Task: estimate the r²SCAN+rVV10 result for the 237Np Mössbauer spectrum of NpIBr6 in C2/m.
Answer: δ(Np) relative to NpAl₂ -18 mm/s

Task: estimate the DFT (r2SCAN) result for the 237Np Mössbauer effect in cubic Ba₂GdNpO₆ in Fm3̄m.
Answer: δ(Np) relative to NpAl₂ -41 mm/s

Q: What does DFT (r2SCAN) give for the 237Np Mössbauer effect in orthorhombic AcNpO₅ in Immm?
A: The δ(Np) relative to NpAl₂ is -83 mm/s, the quadrupolar coupling constant at the Np nucleus is 108.35 mm/s, the Vzz(Np) is 55.4 ×10²¹ V/m² and the quadrupole asymmetry parameter for neptunium is 0.50.

Q: What does DFT (r2SCAN) give for the 237Np Mössbauer effect in orthorhombic Pb₂CoNpO₈ in Cmmm?
A: The δ(Np) relative to NpAl₂ is -59 mm/s.

Task: estimate the DFT (r2SCAN) result for the 237Np Mössbauer effect in cubic NpIn₃ in Pm3̄m.
Answer: δ(Np) relative to NpAl₂ 17 mm/s

Task: estimate the DFT (r2SCAN) result for the 237Np Mössbauer effect in orthorhombic Na₂NpTeO₇ in Ama2.
Answer: δ(Np) relative to NpAl₂ -54 mm/s

Task: estimate the DFT (r2SCAN) result for the 237Np Mössbauer effect in monoclinic Li₃NpTi₂Se₆ in C2/m.
Answer: δ(Np) relative to NpAl₂ 14 mm/s

Task: estimate the r²SCAN+rVV10 result for the 237Np Mössbauer effect in rhombohedral Cs₃LiNp₃S₈ in R3̄m.
Answer: δ(Np) relative to NpAl₂ -3 mm/s